Calculated properties

- FeCrLa2B8 (Amm2, no. 38): PBEsol+DMFT calculated Eg 0.00 eV
- Cu8Au2Ge, (100)-oriented film, about 13 Å thick (on the ordered crystal's own axes): HSE06 calculated Eg 0.00 eV
- AuLaO (P4/nmm, no. 129): LDA calculated Eg 0.31 eV
- Ag2Pt7 (P-31m, no. 162), (0001) face, 6.9 Å film: HSE06 calculated Eg 0.00 eV
- Pb2MgS2Se (P3m1, no. 156), (11-20) face, 10.1 Å film: r²SCAN+rVV10 calculated Eg 1.19 eV
- Li4Cd2Si2SeS5Te2 (P1): HSE12 calculated Eg 2.99 eV
- RaPo3 (P4/mbm, no. 127), (100) face, 4.1 Å film: HSE06 calculated Eg 0.91 eV
- In2Sc2S (R-3m, no. 166), (11-20) face, 3.5 Å film: PBEsol calculated Eg 0.00 eV
- anticotunnite dilithium sulfide, (010) face, 3.8 Å film: PBEsol calculated Eg 2.64 eV
- ZrTiS4 (P2/m), sheet, 1 layer: r²SCAN+D3(BJ) calculated Eg 0.74 eV
- Sn2Cu3Co3 (Pmmm, no. 47): HISS calculated Eg 0.00 eV
- uranium trisilicide (Pm-3m, no. 221): HSEsol calculated Eg 0.00 eV; vs measured: band gap = 0 eV (cubic, metallic, no gap)
- Mo5Ta3 (I4mm, no. 107), (100) face, 9.0 Å film: r2SCAN calculated Eg 0.00 eV
- AgPtO2 (C2/m, no. 12): r2SCAN calculated Eg 0.28 eV
- Ti2Ni12AlGa (I4/mmm): AM05 calculated Eg 0.00 eV
- Pd2NiGe4 (R-3m): HSE12s calculated Eg 0.00 eV
- Ni6Sc2Ge (C2/m, no. 12): LDA calculated Eg 0.00 eV
- NiRh3 (Pmmm, no. 47), (110) face, 6.5 Å film: HSEsol calculated Eg 0.00 eV
- Pd6Ge2As (P-62m, no. 189): HSE06 calculated Eg 0.00 eV
- Zn2MgN2 (P-3m1, no. 164), (11-20) face, 9.9 Å film: HSE06 calculated Eg 1.47 eV
- Ni2MgSb (Fm-3m, no. 225), (110) face, 6.5 Å film: HSE06 calculated Eg 0.00 eV
- Ag2SrGeS4 (I222, no. 23), (001) face, 3.8 Å film: PBEsol calculated Eg 1.93 eV; vs measured: bulk Ag2SrGeS4 (tetragonal): band gap = 1.73 eV
- Zn3SeTe2 (Cc, no. 9), (010) face, 18.8 Å film: HISS+SOC calculated Eg 2.48 eV
- Ni2CuSn4 (R-3m), (10-11) surface, 7.1 Å film: LDA calculated Eg 0.00 eV